{"formula": "h-BN", "sg": "P63/mmc", "case": "vacancy-vacancy pair (V_N–V_B), at the measured lattice, charge -1, spin 1/2, about C2v symmetry, nucleus: B with 3 N at 1.43 to 1.45 Å, 3.78 Å from the atom with the most spin, mean of 2 alike", "xc": "HSE06", "remark": "in a test radical the isotropic part was over 25% off the all-electron value", "smallest-magnitude ¹¹B A-tensor principal component [MHz]": 1.16, "intermediate-magnitude principal value of A(¹¹B) [MHz]": 1.47, "boron-11 HFC principal value (largest in magnitude) [MHz]": 2.84, "core polarisation term of the ¹¹B isotropic HFCC [MHz]": -0.11}